Q: What does r2SCAN give for ordered Ga-for-Ru substitution (1 per 16 Ru sites) in Ru (space group P6₃/mmc) (neutral Ru15Ga cell of symmetry P-6m2, in tension along [0001], other stresses relaxed) (remark: run without spin, though a magnetic state lies lower at the highest stress)?
A: The true stress at 15% tensile strain is 31.3 GPa and the true stress at 17.5% tensile strain is 29.4 GPa.

Task: estimate the RPBE result for ordered Ga-for-W substitution (1 per 16 W sites) in W (space group Im3̄m) (neutral W15Ga cell of symmetry Pm-3m, in tension along [100], other stresses relaxed).
Answer: true stress at 15% tensile strain 21.8 GPa and true stress at 17.5% tensile strain 20.3 GPa

Task: estimate the RPBE result for hexagonal Co (space group P6₃/mmc) (in tension along [2-1-13], other stresses relaxed).
Answer: true stress at 1% tensile strain 2.52 GPa, true stress at 2.5% tensile strain 6.01 GPa, true stress at 5% tensile strain 10.7 GPa and true stress at 7.5% tensile strain 14.0 GPa

Task: estimate the RPBE result for ordered Rh-for-Mo substitution (1 per 16 Mo sites) in Mo (space group Im3̄m) (neutral Mo15Rh cell of symmetry Pm-3m, in tension along [100], other stresses relaxed).
Answer: true stress at 1% tensile strain 3.12 GPa, true stress at 2.5% tensile strain 7.41 GPa, true stress at 5% tensile strain 13.5 GPa, true stress at 7.5% tensile strain 18.0 GPa, true stress at 10% tensile strain 20.8 GPa and true stress at 11.2% tensile strain 21.3 GPa